Relaxed structures from a DFT study of Zn on Ga's site next to a vacancy of N in GaN (P63mc)

They can include metastable forms and reference structures, such as a clean host or a free molecule. Learned potentials proposed many of the starting structures, and made any amorphous part.

A periodic cell (Ga77N77Zn), relaxed in HSE06:
155
Lattice="11.1438 -2.7574 5.1846 -1.592 -8.2721 10.3692 6.3679 -5.5148 -10.3692" pbc="T T T"
N 7.943 -6.411 -8.414
Ga 6.367 -7.354 -7.777
N 6.367 -7.354 -5.824
N 9.545 -7.35 -5.824
N 12.721 -7.351 -5.821
N 4.785 -4.591 -5.825
Ga 6.369 -9.194 -5.183
Ga 4.778 -6.437 -5.184
Ga 7.956 -6.437 -5.185
Ga 11.139 -6.433 -5.185
N 6.371 -9.19 -3.233
N 9.555 -9.189 -3.232
N 12.741 -9.188 -3.233
N 15.935 -9.167 -3.23
N 4.777 -6.434 -3.23
N 7.963 -6.431 -3.232
N 11.154 -6.433 -3.23
N 3.186 -3.679 -3.232
N 6.369 -3.677 -3.22
Ga 4.774 -10.105 -2.582
Ga 7.961 -10.111 -2.593
Ga 11.147 -10.108 -2.594
Ga 14.333 -10.1 -2.593
Ga 6.371 -7.355 -2.589
Ga 9.557 -7.352 -2.593
Ga 12.748 -7.354 -2.593
Ga 15.956 -7.333 -2.592
Ga 4.775 -4.598 -2.586
Ga 7.962 -4.596 -2.586
N 6.423 -12.899 -0.644
N 7.964 -10.109 -0.639
N 11.148 -10.108 -0.639
N 14.332 -10.106 -0.641
N 4.776 -10.047 -0.644
N 9.556 -7.351 -0.639
N 12.742 -7.351 -0.64
N 3.177 -7.344 -0.635
N 6.377 -7.345 -0.636
N 4.778 -4.599 -0.634
N 7.963 -4.593 -0.635
N 11.145 -4.595 -0.64
N 3.189 -1.85 -0.635
Zn 4.775 -11.95 -0.112
Ga 7.957 -11.953 -0.01
Ga 11.148 -11.948 -0.001
Ga 14.33 -11.948 0
Ga 3.188 -9.193 -0.01
Ga 6.364 -9.193 -0.01
Ga 9.552 -9.192 -0.004
Ga 12.738 -9.19 0
Ga 4.777 -6.439 -0.002
Ga 7.963 -6.432 0.001
Ga 11.146 -6.433 -0.001
Ga 14.328 -6.431 0
Ga 3.185 -3.68 0.001
Ga 6.369 -3.677 0.002
Ga 1.594 -0.915 -0.009
N 9.544 -14.704 1.953
N 7.929 -11.947 1.954
N 11.131 -11.948 1.955
N 14.322 -11.947 1.951
N 3.195 -9.217 1.954
N 6.355 -9.219 1.954
N 9.548 -9.194 1.953
N 12.734 -9.192 1.953
N 1.595 -6.441 1.956
N 4.775 -6.439 1.954
N 7.954 -6.445 1.956
N 11.143 -6.437 1.953
N 3.179 -3.672 1.956
N 6.365 -3.678 1.957
N 9.549 -3.683 1.952
Ga 9.539 -12.869 2.591
Ga 12.731 -12.868 2.591
Ga 6.331 -12.848 2.593
Ga 4.775 -10.151 2.593
Ga 7.959 -10.111 2.592
Ga 11.142 -10.11 2.592
Ga 14.326 -10.112 2.595
Ga 3.189 -7.362 2.592
Ga 6.36 -7.364 2.593
Ga 9.551 -7.355 2.592
Ga 12.735 -7.354 2.593
Ga 1.592 -4.599 2.592
Ga 4.773 -4.596 2.592
Ga 7.958 -4.6 2.595
Ga 11.143 -4.596 2.593
Ga 3.178 -1.83 2.592
Ga 6.365 -1.837 2.594
N 14.271 -15.657 4.541
N 6.358 -12.863 4.544
N 9.545 -12.866 4.545
N 12.731 -12.866 4.546
N 1.592 -10.11 4.545
N 4.775 -10.122 4.544
N 7.959 -10.11 4.546
N 11.141 -10.11 4.546
N 3.185 -7.358 4.545
N 6.364 -7.361 4.546
N 9.551 -7.355 4.546
N 12.734 -7.352 4.547
N 1.593 -4.597 4.545
N 4.774 -4.597 4.546
N 7.954 -4.608 4.549
N 11.143 -4.598 4.547
Ga 12.737 -14.71 5.175
Ga 4.775 -11.95 5.204
Ga 7.959 -11.945 5.184
Ga 11.143 -11.949 5.181
Ga 3.18 -9.192 5.185
Ga 6.37 -9.194 5.185
Ga 9.552 -9.191 5.185
Ga 12.733 -9.19 5.184
Ga 1.592 -6.436 5.184
Ga 4.775 -6.435 5.184
Ga 7.958 -6.439 5.183
Ga 11.143 -6.432 5.182
Ga 3.183 -3.677 5.183
Ga 6.368 -3.676 5.18
Ga 9.548 -3.673 5.175
N 12.766 -14.704 7.139
N 11.146 -11.95 7.137
N 7.959 -11.949 7.137
N 3.185 -9.192 7.138
N 6.368 -9.191 7.138
N 9.552 -9.192 7.139
N 1.596 -6.433 7.135
N 4.779 -6.433 7.138
N 7.966 -6.427 7.139
N 11.144 -6.433 7.139
Ga 9.553 -12.867 7.776
Ga 12.735 -12.868 7.777
Ga 1.591 -10.111 7.78
Ga 4.776 -10.108 7.783
Ga 7.961 -10.109 7.779
Ga 11.143 -10.111 7.779
Ga 0.005 -7.356 7.787
Ga 3.185 -7.351 7.779
Ga 9.553 -7.353 7.779
Ga 6.371 -7.349 7.777
N 4.777 -10.11 9.734
N 7.962 -10.109 9.732
N 11.143 -10.11 9.732
N 3.197 -7.351 9.733
N 6.373 -7.351 9.729
N 9.554 -7.354 9.732
Ga 7.961 -11.947 10.371
Ga 11.142 -11.948 10.371
Ga 3.182 -9.19 10.367
Ga 6.369 -9.19 10.37
Ga 9.552 -9.191 10.379
N 11.144 -11.953 12.32
N 6.362 -9.19 12.321
N 9.55 -9.193 12.332
Ga 7.952 -10.115 12.972

A periodic cell (Ga77N77Zn, charge +1, net moment 1 μB), relaxed in HSE06:
155
Lattice="11.1438 -2.7574 5.1846 -1.592 -8.2721 10.3692 6.3679 -5.5148 -10.3692" pbc="T T T"
N 7.964 -6.436 -8.418
Ga 6.366 -7.356 -7.777
N 6.368 -7.354 -5.826
N 9.556 -7.353 -5.823
N 12.736 -7.343 -5.817
N 4.774 -4.599 -5.825
Ga 6.37 -9.189 -5.184
Ga 9.55 -9.193 -5.18
Ga 4.777 -6.438 -5.188
Ga 7.961 -6.44 -5.185
Ga 11.144 -6.433 -5.178
N 6.365 -9.193 -3.23
N 9.55 -9.192 -3.228
N 12.735 -9.191 -3.233
N 15.922 -9.191 -3.229
N 4.776 -6.439 -3.239
N 7.959 -6.439 -3.238
N 11.142 -6.433 -3.228
N 3.179 -3.675 -3.24
N 6.368 -3.69 -3.227
Ga 4.777 -10.109 -2.588
Ga 7.957 -10.105 -2.594
Ga 11.144 -10.104 -2.596
Ga 14.326 -10.107 -2.599
Ga 6.367 -7.352 -2.593
Ga 9.551 -7.353 -2.592
Ga 12.734 -7.353 -2.594
Ga 15.918 -7.354 -2.596
Ga 4.756 -4.607 -2.587
Ga 7.979 -4.608 -2.585
N 4.714 -4.616 -0.669
N 8.023 -4.617 -0.668
N 6.369 -12.869 -0.636
N 4.777 -10.11 -0.635
N 7.96 -10.106 -0.639
N 11.147 -10.116 -0.64
N 14.325 -10.109 -0.644
N 3.176 -7.364 -0.639
N 9.562 -7.363 -0.64
N 12.736 -7.354 -0.641
N 6.368 -7.348 -0.638
N 11.157 -4.592 -0.637
N 3.192 -1.844 -0.645
Ga 4.773 -11.945 0.004
Ga 7.941 -11.927 0.003
Ga 11.145 -11.936 0.012
Ga 14.346 -11.929 0.004
Ga 3.184 -9.193 0.005
Ga 6.365 -9.182 0.001
Ga 9.557 -9.191 0
Ga 12.735 -9.188 0
Ga 4.764 -6.436 -0.007
Ga 7.973 -6.438 -0.007
Ga 11.146 -6.434 -0.003
Ga 14.324 -6.437 -0.006
Ga 3.18 -3.697 0.005
Ga 9.554 -3.696 0.006
Ga 1.571 -0.917 0.002
Zn 6.368 -3.887 0.075
N 9.555 -14.704 1.954
N 14.325 -11.952 1.952
N 4.778 -11.949 1.959
N 7.963 -11.95 1.952
N 11.145 -11.947 1.956
N 3.185 -9.191 1.961
N 6.368 -9.189 1.958
N 9.553 -9.191 1.953
N 12.737 -9.191 1.953
N 1.59 -6.433 1.952
N 4.774 -6.428 1.952
N 7.961 -6.429 1.952
N 11.143 -6.434 1.951
N 3.18 -3.678 1.956
N 6.368 -3.667 2.024
N 9.555 -3.676 1.958
Ga 6.37 -12.87 2.589
Ga 9.556 -12.851 2.606
Ga 12.735 -12.851 2.609
Ga 4.777 -10.109 2.59
Ga 7.963 -10.105 2.587
Ga 11.145 -10.102 2.595
Ga 14.328 -10.108 2.594
Ga 12.731 -7.353 2.592
Ga 3.185 -7.346 2.585
Ga 6.368 -7.342 2.582
Ga 9.55 -7.35 2.59
Ga 1.588 -4.597 2.592
Ga 4.775 -4.59 2.604
Ga 7.96 -4.592 2.604
Ga 11.144 -4.6 2.589
Ga 3.173 -1.853 2.603
Ga 6.368 -1.852 2.604
N 6.373 -12.872 4.543
N 9.553 -12.868 4.547
N 1.592 -10.111 4.545
N 7.965 -10.112 4.543
N 11.143 -10.112 4.546
N 9.548 -7.354 4.546
N 12.722 -7.35 4.545
N 3.182 -7.348 4.546
N 6.368 -7.346 4.544
N 1.59 -4.594 4.547
N 11.144 -4.597 4.545
N 14.328 -15.624 4.551
N 12.735 -12.87 4.551
N 4.778 -10.112 4.563
N 4.77 -4.597 4.559
N 7.965 -4.596 4.559
Ga 3.17 -9.182 5.148
Ga 6.385 -9.18 5.147
Ga 12.734 -14.706 5.192
Ga 4.777 -11.971 5.156
Ga 7.962 -11.95 5.181
Ga 11.144 -11.947 5.188
Ga 9.557 -9.189 5.182
Ga 12.735 -9.19 5.181
Ga 1.591 -6.428 5.182
Ga 4.775 -6.43 5.182
Ga 7.963 -6.431 5.184
Ga 11.138 -6.437 5.185
Ga 6.367 -3.675 5.179
Ga 9.551 -3.678 5.189
N 12.736 -14.706 7.142
N 7.964 -11.947 7.13
N 11.144 -11.948 7.139
N 3.176 -9.186 7.141
N 6.377 -9.186 7.14
N 9.55 -9.191 7.14
N 1.591 -6.434 7.14
N 4.775 -6.436 7.141
N 7.958 -6.437 7.142
N 11.14 -6.434 7.139
Ga 4.777 -10.115 7.535
Ga 9.555 -12.869 7.779
Ga 12.734 -12.868 7.772
Ga 1.58 -10.123 7.767
Ga 7.973 -10.122 7.767
Ga 11.147 -10.111 7.772
Ga 0 -7.353 7.777
Ga 9.553 -7.352 7.776
Ga 3.183 -7.338 7.767
Ga 6.368 -7.339 7.768
N 7.954 -10.116 9.726
N 11.145 -10.111 9.73
N 6.362 -7.351 9.726
N 9.549 -7.355 9.732
N 3.189 -7.349 9.726
Ga 11.145 -11.95 10.369
Ga 9.573 -9.187 10.373
Ga 3.052 -9.113 10.425
Ga 6.501 -9.113 10.427
N 11.147 -11.947 12.326
N 6.366 -9.19 12.326
N 9.549 -9.192 12.323
Ga 7.972 -10.124 12.975

A periodic cell (Ga77N77Zn, charge +2), relaxed in HSE06:
155
Lattice="11.1438 -2.7574 5.1846 -1.592 -8.2721 10.3692 6.3679 -5.5148 -10.3692" pbc="T T T"
N 7.965 -6.432 -8.398
Ga 6.365 -7.357 -7.787
N 6.361 -7.357 -5.83
N 9.565 -7.364 -5.828
N 12.737 -7.35 -5.807
N 4.76 -4.598 -5.833
Ga 6.373 -9.191 -5.187
Ga 7.964 -6.482 -5.25
Ga 4.772 -6.435 -5.193
Ga 11.149 -6.437 -5.187
N 6.368 -9.193 -3.229
N 9.55 -9.191 -3.225
N 12.737 -9.191 -3.234
N 15.919 -9.193 -3.23
N 7.958 -6.452 -3.237
N 4.776 -6.438 -3.241
N 11.139 -6.431 -3.226
N 3.178 -3.673 -3.24
N 6.338 -3.658 -3.246
Ga 7.947 -4.587 -3.09
Ga 4.77 -10.109 -2.596
Ga 7.959 -10.114 -2.594
Ga 11.151 -10.114 -2.603
Ga 14.326 -10.11 -2.593
Ga 6.346 -7.361 -2.613
Ga 9.564 -7.361 -2.61
Ga 12.738 -7.358 -2.597
Ga 15.911 -7.358 -2.603
Ga 4.753 -4.608 -2.591
N 4.722 -4.642 -0.673
N 6.367 -12.868 -0.632
N 4.761 -10.126 -0.642
N 7.957 -10.104 -0.633
N 11.159 -10.113 -0.647
N 14.329 -10.103 -0.641
N 3.179 -7.366 -0.64
N 6.349 -7.36 -0.65
N 9.559 -7.349 -0.645
N 12.724 -7.348 -0.64
N 11.147 -4.602 -0.645
N 3.188 -1.839 -0.635
Ga 4.775 -11.962 0.012
Ga 7.956 -11.951 0.007
Ga 11.153 -11.953 -0.004
Ga 14.327 -11.935 0.002
Ga 6.336 -9.246 0
Ga 9.58 -9.248 0.001
Ga 12.744 -9.19 0.001
Ga 4.747 -6.427 0.013
Ga 11.156 -6.441 0.024
Ga 14.319 -6.436 -0.003
Ga 3.16 -3.688 -0.007
Ga 1.602 -0.918 0.013
Ga 7.948 -6.825 0.137
Zn 6.074 -3.507 0.114
N 9.561 -14.709 1.949
N 11.146 -11.946 1.949
N 6.369 -9.184 1.948
N 9.556 -9.185 1.948
N 4.778 -11.95 1.969
N 7.959 -11.947 1.968
N 14.329 -11.948 1.954
N 3.182 -9.19 1.95
N 12.737 -9.191 1.952
N 1.59 -6.434 1.953
N 4.772 -6.436 1.959
N 7.963 -6.444 1.966
N 11.144 -6.432 1.962
N 3.189 -3.684 1.95
N 6.376 -3.682 2.024
N 9.564 -3.675 1.97
Ga 6.369 -12.868 2.598
Ga 9.562 -12.873 2.581
Ga 12.736 -12.861 2.594
Ga 4.769 -10.104 2.583
Ga 7.962 -10.104 2.584
Ga 11.152 -10.115 2.594
Ga 14.325 -10.113 2.593
Ga 3.176 -7.353 2.593
Ga 6.331 -7.359 2.623
Ga 9.582 -7.365 2.628
Ga 12.744 -7.36 2.596
Ga 1.596 -4.597 2.592
Ga 4.775 -4.602 2.614
Ga 7.947 -4.587 2.598
Ga 11.174 -4.613 2.632
Ga 3.198 -1.847 2.579
Ga 6.374 -1.836 2.613
N 9.565 -12.873 4.54
N 12.734 -12.872 4.546
N 1.604 -10.115 4.538
N 4.777 -10.093 4.535
N 7.966 -10.094 4.538
N 11.142 -10.112 4.546
N 12.718 -7.358 4.544
N 3.182 -7.35 4.545
N 1.592 -4.594 4.548
N 7.971 -4.602 4.541
N 14.326 -15.629 4.561
N 6.367 -12.864 4.599
N 6.368 -7.35 4.555
N 9.551 -7.351 4.558
N 4.775 -4.603 4.563
N 11.15 -4.595 4.563
Ga 4.726 -11.919 5.125
Ga 8.004 -11.923 5.121
Ga 12.731 -14.704 5.193
Ga 14.317 -11.952 5.184
Ga 11.154 -11.947 5.181
Ga 3.187 -9.179 5.184
Ga 6.371 -9.186 5.183
Ga 9.562 -9.187 5.189
Ga 12.735 -9.195 5.183
Ga 1.599 -6.428 5.187
Ga 4.771 -6.435 5.195
Ga 7.959 -6.432 5.194
Ga 11.144 -6.436 5.197
Ga 3.188 -3.688 5.186
Ga 6.372 -3.68 5.18
Ga 9.552 -3.682 5.193
N 12.732 -14.705 7.142
N 7.976 -11.936 7.133
N 11.142 -11.947 7.14
N 3.179 -9.187 7.131
N 6.373 -9.189 7.131
N 9.553 -9.191 7.142
N 1.588 -6.433 7.14
N 4.775 -6.438 7.144
N 7.96 -6.433 7.14
N 11.147 -6.436 7.142
Ga 9.567 -12.874 7.759
Ga 12.74 -12.869 7.768
Ga 1.6 -10.112 7.782
Ga 4.776 -10.081 7.78
Ga 7.959 -10.087 7.761
Ga 11.148 -10.107 7.774
Ga 0.003 -7.351 7.785
Ga 3.181 -7.349 7.778
Ga 6.37 -7.348 7.78
Ga 9.553 -7.345 7.771
N 7.96 -10.092 9.723
N 11.142 -10.11 9.733
N 4.792 -10.038 9.698
N 3.179 -7.332 9.732
N 6.382 -7.344 9.731
N 9.553 -7.335 9.726
Ga 11.207 -11.94 10.375
Ga 3.183 -9.165 10.361
Ga 6.352 -9.172 10.385
Ga 9.587 -9.137 10.373
Ga 8.295 -11.744 10.51
N 11.142 -11.949 12.322
N 6.37 -9.189 12.331
N 9.55 -9.196 12.321
Ga 7.952 -10.075 12.997

A periodic cell (Ga77N77Zn, charge +1, net moment 1 μB), relaxed in HSE06:
155
Lattice="11.1438 -2.7574 5.1846 -1.592 -8.2721 10.3692 6.3679 -5.5148 -10.3692" pbc="T T T"
N 7.964 -6.435 -8.409
Ga 6.369 -7.356 -7.783
N 6.367 -7.357 -5.825
N 9.558 -7.358 -5.825
N 12.738 -7.35 -5.81
N 4.773 -4.595 -5.826
Ga 6.37 -9.195 -5.187
Ga 7.963 -6.454 -5.223
Ga 4.775 -6.435 -5.191
Ga 11.149 -6.436 -5.188
N 6.369 -9.192 -3.23
N 9.551 -9.191 -3.227
N 12.738 -9.193 -3.233
N 15.922 -9.191 -3.228
N 4.777 -6.438 -3.241
N 7.961 -6.445 -3.23
N 11.143 -6.434 -3.229
N 3.182 -3.674 -3.24
N 6.358 -3.67 -3.227
Ga 7.957 -4.594 -2.835
Ga 4.774 -10.11 -2.595
Ga 7.96 -10.113 -2.593
Ga 11.149 -10.114 -2.599
Ga 14.329 -10.111 -2.595
Ga 6.352 -7.358 -2.604
Ga 9.566 -7.361 -2.603
Ga 12.741 -7.358 -2.598
Ga 15.919 -7.354 -2.597
Ga 4.759 -4.606 -2.586
N 4.727 -4.637 -0.669
N 6.369 -12.867 -0.636
N 4.775 -10.112 -0.64
N 7.959 -10.104 -0.637
N 11.15 -10.108 -0.643
N 14.331 -10.106 -0.642
N 3.181 -7.365 -0.64
N 12.733 -7.352 -0.642
N 6.367 -7.342 -0.645
N 9.56 -7.349 -0.644
N 11.146 -4.603 -0.645
N 3.188 -1.839 -0.638
Ga 4.778 -11.953 0.002
Ga 11.149 -11.951 -0.004
Ga 7.959 -11.948 0.002
Ga 14.33 -11.942 0.001
Ga 6.36 -9.209 0.002
Ga 9.563 -9.218 0.002
Ga 12.742 -9.192 -0.001
Ga 4.758 -6.425 0.005
Ga 11.157 -6.441 0.011
Ga 14.326 -6.434 -0.003
Ga 3.176 -3.686 -0.006
Ga 1.6 -0.92 0.003
Ga 7.963 -6.587 0.055
Zn 6.187 -3.571 0.075
N 9.558 -14.708 1.952
N 4.779 -11.948 1.958
N 7.961 -11.947 1.959
N 11.146 -11.947 1.951
N 14.33 -11.949 1.953
N 3.184 -9.192 1.952
N 6.37 -9.186 1.951
N 9.555 -9.188 1.951
N 12.738 -9.191 1.952
N 1.591 -6.435 1.952
N 4.774 -6.436 1.955
N 7.964 -6.432 1.954
N 11.146 -6.434 1.955
N 3.188 -3.681 1.952
N 6.377 -3.682 2.024
N 9.555 -3.68 1.956
Ga 6.37 -12.869 2.589
Ga 9.558 -12.871 2.584
Ga 12.737 -12.865 2.592
Ga 4.774 -10.108 2.587
Ga 7.962 -10.107 2.588
Ga 11.149 -10.113 2.592
Ga 14.327 -10.113 2.593
Ga 3.181 -7.353 2.591
Ga 6.35 -7.353 2.602
Ga 9.569 -7.359 2.606
Ga 12.743 -7.357 2.594
Ga 1.596 -4.596 2.59
Ga 4.78 -4.598 2.604
Ga 7.95 -4.588 2.603
Ga 11.16 -4.605 2.609
Ga 3.194 -1.844 2.583
Ga 6.374 -1.841 2.603
N 14.33 -15.627 4.55
N 9.558 -12.87 4.544
N 12.736 -12.871 4.546
N 1.594 -10.112 4.54
N 4.777 -10.104 4.542
N 7.963 -10.104 4.543
N 11.144 -10.112 4.545
N 3.183 -7.353 4.544
N 9.55 -7.353 4.548
N 12.723 -7.355 4.544
N 6.37 -7.35 4.546
N 1.592 -4.596 4.546
N 6.369 -12.867 4.563
N 4.773 -4.601 4.559
N 7.971 -4.6 4.552
N 11.147 -4.595 4.551
Ga 7.978 -11.939 5.147
Ga 12.736 -14.706 5.188
Ga 14.324 -11.952 5.183
Ga 4.759 -11.937 5.156
Ga 11.15 -11.948 5.18
Ga 3.184 -9.187 5.182
Ga 6.37 -9.187 5.18
Ga 9.558 -9.19 5.184
Ga 12.737 -9.193 5.182
Ga 1.596 -6.432 5.184
Ga 4.774 -6.436 5.189
Ga 7.961 -6.434 5.191
Ga 11.143 -6.435 5.189
Ga 3.186 -3.683 5.184
Ga 6.37 -3.679 5.179
Ga 9.555 -3.678 5.191
N 12.737 -14.706 7.14
N 7.97 -11.944 7.14
N 11.143 -11.949 7.138
N 3.181 -9.19 7.13
N 6.373 -9.189 7.129
N 9.553 -9.193 7.14
N 1.59 -6.434 7.138
N 4.776 -6.438 7.141
N 7.962 -6.435 7.14
N 11.145 -6.436 7.14
Ga 9.566 -12.875 7.766
Ga 12.739 -12.869 7.771
Ga 1.597 -10.112 7.779
Ga 4.777 -10.087 7.783
Ga 7.958 -10.094 7.767
Ga 11.147 -10.109 7.774
Ga 0.003 -7.353 7.78
Ga 3.183 -7.353 7.777
Ga 6.37 -7.35 7.779
Ga 9.553 -7.351 7.774
N 7.953 -10.114 9.725
N 11.142 -10.112 9.73
N 4.79 -10.045 9.701
N 9.551 -7.352 9.73
N 3.18 -7.338 9.731
N 6.38 -7.344 9.731
Ga 8.097 -11.874 10.426
Ga 11.172 -11.942 10.374
Ga 3.189 -9.178 10.362
Ga 6.354 -9.18 10.376
Ga 9.567 -9.175 10.373
N 11.143 -11.95 12.322
N 6.37 -9.189 12.326
N 9.551 -9.195 12.322
Ga 7.955 -10.093 12.974

A periodic cell (Ga77N77Zn), relaxed in HSE06:
155
Lattice="11.1438 -2.7574 5.1846 -1.592 -8.2721 10.3692 6.3679 -5.5148 -10.3692" pbc="T T T"
N 7.968 -6.433 -8.418
Ga 6.372 -7.353 -7.781
N 6.369 -7.354 -5.828
N 9.557 -7.35 -5.833
N 12.737 -7.345 -5.808
N 4.782 -4.593 -5.817
Ga 6.367 -9.191 -5.186
Ga 4.778 -6.436 -5.187
Ga 7.962 -6.436 -5.19
Ga 11.144 -6.432 -5.181
N 6.366 -9.192 -3.232
N 9.549 -9.189 -3.232
N 12.737 -9.19 -3.233
N 15.924 -9.188 -3.23
N 4.777 -6.436 -3.239
N 7.958 -6.435 -3.24
N 11.142 -6.432 -3.229
N 3.18 -3.674 -3.239
N 6.369 -3.659 -3.201
Ga 4.775 -10.11 -2.594
Ga 7.959 -10.107 -2.594
Ga 11.144 -10.104 -2.597
Ga 14.329 -10.108 -2.597
Ga 6.368 -7.35 -2.593
Ga 9.549 -7.35 -2.591
Ga 12.736 -7.352 -2.595
Ga 15.924 -7.351 -2.589
Ga 4.766 -4.599 -2.582
Ga 7.971 -4.599 -2.583
N 4.722 -4.615 -0.663
N 8.017 -4.615 -0.664
N 6.372 -12.869 -0.641
N 4.778 -10.112 -0.64
N 7.962 -10.114 -0.639
N 11.147 -10.11 -0.642
N 14.327 -10.114 -0.642
N 3.179 -7.362 -0.64
N 6.369 -7.352 -0.639
N 9.558 -7.361 -0.639
N 12.738 -7.352 -0.641
N 11.158 -4.591 -0.638
N 3.221 -1.839 -0.64
Ga 7.959 -11.95 0.001
Ga 14.328 -11.951 -0.001
Ga 4.776 -11.95 -0.004
Ga 11.145 -11.941 -0.002
Ga 6.369 -9.187 -0.002
Ga 9.554 -9.192 -0.001
Ga 12.738 -9.189 -0.002
Ga 4.771 -6.426 -0.006
Ga 7.966 -6.426 -0.006
Ga 11.144 -6.432 -0.004
Ga 14.327 -6.433 -0.003
Zn 6.369 -3.771 0.036
Ga 3.188 -3.688 -0.002
Ga 9.549 -3.688 -0.001
Ga 1.609 -0.918 -0.001
N 9.569 -14.711 1.93
N 11.145 -11.946 1.949
N 7.962 -11.95 1.954
N 14.325 -11.951 1.951
N 4.778 -11.949 1.952
N 3.185 -9.192 1.953
N 6.369 -9.191 1.954
N 9.552 -9.191 1.954
N 12.737 -9.191 1.952
N 1.59 -6.434 1.953
N 4.775 -6.432 1.954
N 7.96 -6.432 1.954
N 11.143 -6.433 1.952
N 3.181 -3.678 1.953
N 6.369 -3.666 2.018
N 9.557 -3.678 1.955
Ga 6.368 -12.867 2.593
Ga 9.557 -12.869 2.583
Ga 12.733 -12.869 2.584
Ga 4.777 -10.11 2.589
Ga 7.961 -10.108 2.59
Ga 11.145 -10.107 2.592
Ga 14.329 -10.109 2.592
Ga 3.185 -7.351 2.589
Ga 12.735 -7.351 2.592
Ga 6.368 -7.348 2.588
Ga 9.55 -7.35 2.589
Ga 1.592 -4.595 2.59
Ga 4.782 -4.589 2.593
Ga 7.956 -4.589 2.595
Ga 11.146 -4.596 2.591
Ga 3.192 -1.843 2.58
Ga 6.369 -1.85 2.608
N 14.327 -15.623 4.539
N 6.365 -12.864 4.549
N 9.553 -12.87 4.537
N 12.736 -12.873 4.539
N 1.599 -10.106 4.549
N 4.777 -10.11 4.548
N 7.958 -10.108 4.547
N 11.143 -10.111 4.546
N 3.18 -7.354 4.549
N 6.366 -7.353 4.549
N 9.55 -7.353 4.546
N 12.725 -7.35 4.545
N 1.59 -4.595 4.545
N 11.159 -4.593 4.547
N 4.772 -4.596 4.555
N 7.97 -4.597 4.556
Ga 12.738 -14.706 5.19
Ga 11.145 -11.951 5.179
Ga 14.327 -11.951 5.181
Ga 4.777 -11.944 5.195
Ga 7.963 -11.949 5.179
Ga 3.188 -9.191 5.182
Ga 6.366 -9.19 5.18
Ga 9.552 -9.19 5.182
Ga 12.737 -9.19 5.181
Ga 1.585 -6.432 5.181
Ga 4.773 -6.431 5.182
Ga 7.96 -6.433 5.183
Ga 11.141 -6.434 5.183
Ga 3.183 -3.675 5.182
Ga 6.37 -3.677 5.178
Ga 9.559 -3.675 5.183
N 12.74 -14.705 7.144
N 7.965 -11.947 7.128
N 11.146 -11.949 7.135
N 9.548 -9.192 7.139
N 1.59 -6.433 7.137
N 4.774 -6.432 7.138
N 7.959 -6.435 7.14
N 11.141 -6.434 7.138
N 3.191 -9.19 7.153
N 6.362 -9.19 7.151
Ga 9.554 -12.866 7.778
Ga 12.738 -12.865 7.777
Ga 1.593 -10.117 7.774
Ga 4.777 -10.098 7.79
Ga 7.961 -10.117 7.773
Ga 11.143 -10.111 7.773
Ga -0.002 -7.353 7.774
Ga 9.551 -7.353 7.775
Ga 3.183 -7.343 7.773
Ga 6.366 -7.344 7.773
N 7.926 -10.111 9.728
N 11.132 -10.108 9.73
N 3.192 -7.357 9.727
N 6.36 -7.359 9.727
N 9.548 -7.355 9.73
Ga 3.232 -9.199 10.347
Ga 6.323 -9.199 10.347
Ga 11.148 -11.947 10.37
Ga 9.536 -9.191 10.368
N 11.15 -11.948 12.325
N 6.353 -9.197 12.3
N 9.546 -9.192 12.32
Ga 7.954 -10.115 12.951
